DFT results

HSE06 + SOC gives Sb for Si in plane 3 (site 1, with 4 Si as neighbours) at a contact of amorphous Ni0.50Si0.50 on Si, sample 3 a segregation energy from the bulk of -0.724 eV and a shift of the electron barrier of -0.945 eV.

HSE06 + SOC predicts that As for Si in plane 5 (site 1, with 4 Si as neighbours) at a contact of amorphous Pt0.50Si0.50 on Si, sample 3 has a segregation energy from the bulk of -0.809 eV and a shift of the electron barrier of -1.36 eV.

r2SCAN (VASP, relaxed, spin orbit: False) gives indium incorporated interstitially in an amorphous Ti0.50Si0.50 film contacting Si (site 1 of sample 7, with 3 titanium and 7 silicon neighbors) a segregation energy from the bulk of -1.41 eV, a shift of the electron barrier of 0.0517 eV and a volume added by the dopant of 9.38 Å³.

HSE06 + SOC gives Ga for Si in plane 3 (site 1, with 4 Si as neighbours) at a contact of amorphous Ti0.50Si0.50 on Si, sample 14 (remark: the film changed) a segregation energy from the bulk of -1.35 eV and a shift of the electron barrier of 0.375 eV.

PET-MAD (a learned potential, unrelaxed) predicts that wide model 1 of the a-Ti0.50(Si,Ge)0.50/Si0.5Ge0.5 interface with S_Ge in plane 3 (site 8, first shell of 3 Ge and 1 Si) has a segregation energy from the bulk of -0.64 eV.

PET-MAD (a learned potential, unrelaxed) gives substitutional S on Si site 10 (6 Ti and 2 Si neighbors) in the film of the amorphous Ti0.50Si0.50/Si contact (sample 19) a segregation energy from the bulk of -0.664 eV.

PET-MAD (a learned potential, unrelaxed) predicts that B_Si at the a-Ti0.50Si0.50/Si contact (plane 3, site 2, 4 Si neighbours, sample 22) has a segregation energy from the bulk of -0.07 eV.

HSE06 + SOC predicts that P for Ge in the film (site 4, with 2 Ti, 3 Ge and 1 Si as neighbours) at a contact of amorphous Ti0.33(Si,Ge)0.67 on Si0.5Ge0.5, sample 4 has a segregation energy from the bulk of -0.837 eV and a shift of the electron barrier of -0.0455 eV.

PET-MAD (a learned potential, unrelaxed) predicts that substitutional S on Ge site 2 (3 Ti and 3 Ge neighbors) in the film of the amorphous Ti0.50Ge0.50/Ge contact (sample 2) has a segregation energy from the bulk of -2.58 eV.

r2SCAN (VASP, relaxed, spin orbit: False) gives Sb for Ge in plane 4 (site 4, with 3 Ge and 1 Si as neighbours) at a contact of amorphous Ti0.50(Si,Ge)0.50 on Si0.5Ge0.5, sample 3 a segregation energy from the bulk of -0.746 eV, a shift of the electron barrier of -0.646 eV and a volume added by the dopant of 12.0 Å³.

PET-MAD (a learned potential, unrelaxed) gives wide sample 1 of the Si/amorphous Ti0.50Si0.50 interface with Sn in place of Si at site 1 of layer 2 (surrounded by 1 Ti and 4 Si) a segregation energy from the bulk of 0.268 eV.

r2SCAN (VASP, relaxed) gives the B-doped a-Ti0.33(Si,Ge)0.67/Si0.5Ge0.5 interface (sample 4, dopant on Si site 2 in layer 1, coordination 2 Ti + 2 Ge + 2 Si) a segregation energy from the bulk of -0.24 eV, a shift of the electron barrier of 0.130 eV and a volume added by the dopant of -8.47 Å³.